Computed values

1. scheelite calcium tungstate, start: r²SCAN: G0W0 from r2SCAN smallest direct energy gap from single-shot GW with r²SCAN orbitals and eigenvalues 6.57 eV, difference between the direct and fundamental band gaps (G0W0 from r2SCAN) 0.00 eV
2. C49 titanium disilicide (Cmcm), silicon self-interstitial: DFT-r2SCAN Si binding energy (one added atom) -4.47 eV, lattice volume expansion due to a single silicon interstitial 18.8 Å3, change in total cell magnetisation on addition of one silicon atom 0.00 Bohr magnetons
3. Cu2ZnSnTe2Se2 (C2): DFT-r2SCAN lowest energy change on exchanging the positions of two dissimilar atoms 0.11 eV
4. Hf5CoSb2 (I4/mcm): DFT-r2SCAN magnetic moment 0.27 μB per atom
5. Pd4Cu5Sb (P-1): DFT-r2SCAN ΔH_f -0.17 eV atom⁻¹
6. Ag8BAs7Se16 (P-1): r2SCANh calculated direct band gap 1.09 eV, ρ 5.94 g/cc, formation energy ΔE_cp relative to the most competing phases 122 meV per atom
7. YTi2N3 (Immm): DFT-r2SCAN magnetic moment 0.00 μB per atom
8. RbBiO2 (C2/c): r2SCAN+rVV10 calculated band-gap energy 2.31 eV
9. Y5Ru2O12 (C2/m): DFT-HSE06 calculated direct band gap 2.25 eV
10. BaGa2SiSe6 (P1): DFT-r2SCAN ΔH_f -1.05 eV atom⁻¹
11. LiIrO3 (R3c): DFT-r2SCAN volume 9.6 Å³ per atom
12. Bi16Mg7PdO48 (Fmmm): r2SCANh ρ 7.98 g/cc, formation energy ΔE_cp relative to the most competing phases 42 meV per atom